Simulation summary

InAlS2O in C2 was studied in r²SCAN+D3(BJ), where its InAlO3–InAlS3 mixing energy (R32 endmembers as reference) equals 125.8 meV atom⁻¹.